[r2SCAN meta-GGA] SrRh3P3 (#12): states at the Fermi level = 0.37 per eV per atom